Computed values

## 2H-MoS₂ (P63/mmc) substitutionally doped with ruthenium to 7.7×10²⁰ cm⁻³ (4.17% of the molybdenum sites), bulk layered, fixed cell of the undoped crystal (r2SCAN+rVV10), periodic neutral dopants, C2v site, SOC excluded
LAK on r2SCAN+rVV10 geometries results
remark: not checked against measurements; another form is close in energy, and other methods may prefer it
computed doped-supercell band gap (filled to empty bands, sampled k-points): 0.476 eV